Mo native oxide, modeled as a-MoO3 with 4.1 OH/nm², bis(ethylcyclopentadienyl)ruthenium adsorbed, 1.46 nm² cell; transition-state theory on HSE06-D3(BJ)//r²SCAN+rVV10 (remark: not checked against measurements; an electron probably moves on adsorption; its electronic state is in doubt; one patch of a glass that a learned potential made; the adsorbed molecule is an ion); Arrhenius activation energy of molecular desorption (250 °C): 1.49 eV; log10 of the rate constant of molecular desorption in s⁻¹ (150 °C): -1.1; log10 of the rate constant of molecular desorption in s⁻¹ (250 °C): 2.4; log10 of the rate constant of molecular desorption in s⁻¹ (350 °C): 4.6; log10 of the rate constant of molecular desorption in s⁻¹ (450 °C): 6.3
gas-phase reaction Zr(vinyl)4 → ZrH(vinyl)3 + C2H2; ωB97M-V; magnitude of the transition state's imaginary frequency: 173 cm-1; C-H distance in the transition state (breaking bond): 2.039 Å; Zr-C distance in the transition state (breaking bond): 2.515 Å; Zr-H distance in the transition state (forming bond): 1.867 Å
WC (P-6m2), WC-type structure, in tension along [2-1-10], other stresses relaxed; r²SCAN; distance between the W-C neighbours that the load stretches most (at 0% tensile strain): 2.199 Å; distance between the W-C neighbours that the load stretches most (at 1% tensile strain): 2.205 Å; distance between the W-C neighbours that the load stretches most (at 2.5% tensile strain): 2.215 Å; distance between the W-C neighbours that the load stretches most (at 5% tensile strain): 2.231 Å; distance between the W-C neighbours that the load stretches most (at 7.5% tensile strain): 2.250 Å; distance between the W-C neighbours that the load stretches most (at 10% tensile strain): 2.270 Å
beta-Ga2O3 (C2/m), Cu on Ga's site, charge 0, spin 1, on the Ga site with 6 O at a mean 2.00 Å, about Cs symmetry, nucleus: Ga with 6 O at 1.94 to 2.08 Å, 3.04 Å from the atom with the most spin, mean of 2 alike; HSE; quadrupole coupling eQVzz/h of ⁶⁹Ga: 11.0 MHz; field-gradient asymmetry η: 0.16; net spin on the atom (in its Voronoi cell): -0.001 electrons; net s spin on the atom (in its PAW sphere): -0.002 electrons; net p spin on the atom (in its PAW sphere): -0.001 electrons; net d spin on the atom (in its PAW sphere): 0.001 electrons
β-Si3N4, Ga(Si) center, net spin 1 μB at charge 0 and 0 μB at charge -1; DD-r²SCAN (remark: from an extrapolated curve; such values missed their lab check); relaxation energy (charge 0, from the geometry of charge -1): 0.84 eV; Huang Rhys factor (charge 0, from the geometry of charge -1): 13
aqueous conversion of [Hg(NH3)3(H2O)2]²⁺ (square pyramidal, singlet) to [Hg(NH3)3(H2O)]²⁺ (seesaw, singlet), balanced by liquid water; ωB97M-V/SMD//B3LYP-D4 with 12 explicit outer waters and a learned potential's vibrations (remark: not checked against measurements; unsure by about 10 kJ/mol); standard Gibbs energy change at 25 °C: 19.0 kJ/mol
amorphous oxide with a metal composition of In:Ga:Zn = 3:1:2, O atom (bonded to 2 In, 1 Ga and 1 Zn at 1.86 to 2.24 Å), defect-free, quenched sample 1; LAK on r²SCAN geometries (remark: such values missed their lab check; a learned potential made the glass); quadrupole coupling C_Q of ¹⁷O: 1.40 MHz
gas-phase reaction [Ti(NEtMe)4]2 → 2 Ti(NEtMe)4; ωB97M-V//PBE0-D3(BJ) (remark: not checked against measurements; the dimer is a loose pair); dissociation enthalpy at 298 K: 35.8 kJ/mol; Gibbs energy of reaction at 298 K and 1 bar: -26 kJ/mol; Gibbs energy of reaction at 500 K and 1 bar: -72 kJ/mol; Gibbs energy of reaction at 700 K and 1 bar: -118 kJ/mol
gaseous TaHF⁻, triplet, anion of: fluorohydridotantalum; r²SCAN-D4//ωB97X-D3(BJ) (remark: the singlet is spin-contaminated, so the true gap is probably about twice this); electronic energy of the singlet relative to the triplet: -0.01 eV
amorphous HfO2 surface at a coverage of 6.7 OH per nm², Cl atom (bonded to Ta) of intact adsorbed TaCl5, coverage 0.84 per nm²; r²SCAN+rVV10 (remark: one small patch, and a learned potential made the glass; a bond of the surface opens); bond length Cl-Ta: 2.31 Å; height above the adsorbate-free surface's top heavy atom: 2.2 Å
amorphous SiO2 with 4.1 OH per nm², HfCl4 adsorbed on a full inhibitor layer of butanoic acid (bound by nPrCOOH + OH* → C4H7O2* + H2O; 3.4 per nm²), less one molecule per cell,, 1.45 nm² cell; rev-vdW-DF2//r²SCAN+rVV10 (remark: not checked against measurements; one patch of a glass that a learned potential made; the slab has a lower form); molecular adsorption energy (negative if bound): -1.53 eV
Si0.5Ge0.5(100)-(2×1), with one F on each dimer atom, etch step (*Ge)(*GeF)(*Si)SiF + HF(g) → (*GeF)(*Si)SiF2 + *GeH (HF breaking the Si-Ge back bond), at the Si that starts bonded to F at 1.59, Si at 2.35, Ge at 2.39 and Ge at 2.47 Å, whose 2.39 Å bond breaks, 1.22 nm² cell; transition-state theory on RPBE//r²SCAN+rVV10 (remark: r2SCAN+rVV10 missed its lab check on barriers; one random arrangement of the alloy); log10 of the rate of crossing the barrier in s⁻¹ (from the gas at 1 Torr, per free site, 25 °C): -20.0; log10 of the rate of crossing the barrier in s⁻¹ (from the gas at 1 Torr, per free site, 250 °C): -10.1; log10 of the rate of crossing the barrier in s⁻¹ (from the gas at 1 Torr, per free site, 600 °C): -4.8
bare monoclinic WO3(001), ordered monolayer of the amine C8H19N (R-NH2 → RNH2*, R = octyl), 3.69 molecules per nm², 2 per cell; optB88-vdW on rev-vdW-DF2 geometries (remark: not checked against measurements); reaction energy per molecule (from the uncoated surface and the gas, negative if favourable): -2.46 eV
gaseous Ir(MeCp)(chd), name: (1,3-cyclohexadiene)(methylcyclopentadienyl)iridium; PBE0-D3(BJ)//ωB97X-D3(BJ) (remark: not checked against measurements; the ion is at best metastable); adiabatic electron affinity (the anion is rearranged): -0.86 eV; anion vertical detachment energy (the anion is rearranged): 1.21 eV
LaPt2B2C (I4/mmm), r2SCAN structure; LAK + Boltzmann transport with a constant mean free path (remark: not checked against measurements); transverse orbital magnetoresistance Δρ/ρ (averaged over three axes, with field times mean free path at 100 T nm): 1.6 %; transverse orbital magnetoresistance Δρ/ρ (averaged over three axes, with field times mean free path at 1000 T nm): 32 %; longitudinal orbital magnetoresistance Δρ/ρ (averaged over three axes, with field times mean free path at 100 T nm): 0.70 %; longitudinal orbital magnetoresistance Δρ/ρ (averaged over three axes, with field times mean free path at 1000 T nm): 20 %
a single Pd adatom on bare TiN(111), ending in Ti, unreacted with the surface; r²SCAN+rVV10 (remark: this method missed its lab check; the program warned about an electronic state; the slab's magnetism may be an artefact); binding energy against the free atom (positive if bound): 5.01 eV
cyclo[C(CH2CH3)(SiCl)CHCHCHCH] adsorbed on Si-terminated CoSi2(111); RPBE//rev-vdW-DF2 (remark: the same calculation in rev-vdW-DF2 missed its lab check); formation energy (against CH4(g), SiH4(g), HCl(g) and H2(g)): 7.77 eV
HfSi(210) slab (bulk axes b < c < a) with a layer of Br adatoms on its Si-terminated surface, 1.07 nm² cell; rev-vdW-DF2 (remark: not checked against measurements); mean formation energy per adsorbate (7.5 per nm², against Br2(g)): -1.89 eV; mean formation energy per adsorbate (8.4 per nm², against Br2(g)): -1.76 eV; mean formation energy per adsorbate (9.4 per nm², against Br2(g)): -1.59 eV
InAs (F-43m) with Te on 6.25% of the As sites (1.1×10²¹ cm⁻³), periodic array of neutral dopants, at the undoped r2SCAN+rVV10 lattice, no spin-orbit coupling; TASK on r²SCAN geometries (remark: not checked against measurements); Fermi level above the conduction band edge (undoped host with as many electrons in rigid bands): 1.391 eV; density of states at the Fermi level (undoped host with as many electrons in rigid bands): 5.5e+21 per eV per cm³
sinoite (Si2ON2), Pt(Si) center; G0W0@r²SCAN + r²SCAN relaxation energies (remark: spin-orbit coupling matters here, and is left out; less sure for a partly filled d or f shell; an unsure finite-size correction; the host's gap may be too narrow; not converged with the cell's size; not checked against measurements); transition level above valence band (-2/-3): 5.02 eV; transition level above valence band (-3/-4): 6.30 eV
cleavage of adsorbed TiBr2 into adsorbed TiBr and one Br adatom on the Si-terminated (021) face of TiSi2 in the C49 structure (lattice constants ordered a < c < b); RPBE//rev-vdW-DF2; activation barrier from the adsorbed reactant: 0.02 eV
gaseous RuO, name: ruthenium monoxide; B2GP-PLYP-D3(BJ)//ωB97X-D3(BJ); vertical ionization energy: 8.48 eV
polar orthorhombic (Pca21) ZrO2 with Ce on 6.25% of the cation sites, (001) film at +1% biaxial strain, one quasi-random Zr30Ce2O64 cell, uniform polarization reversal through the tetragonal structure; r²SCAN+rVV10; volume per cation site (at the transition state): 34.94 Å³; calculated band gap (at the transition state): 2.58 eV
adlayer of cod on Al-terminated θ-CuAl2(001), 1.83 nm² cell, cod: 1,5-cyclooctadiene; rev-vdW-DF2 (remark: not checked against measurements); mean adsorption energy per adsorbate (negative if bound) (0.5 per nm²): -1.26 eV; mean adsorption energy per adsorbate (negative if bound) (1.1 per nm²): -1.31 eV; mean adsorption energy per adsorbate (negative if bound) (1.6 per nm²): -1.31 eV; mean adsorption energy per adsorbate (negative if bound) (2.2 per nm²): -1.31 eV; mean adsorption energy per adsorbate (negative if bound) (2.7 per nm²): -1.30 eV; mean adsorption energy per adsorbate (negative if bound) (3.3 per nm²): -1.15 eV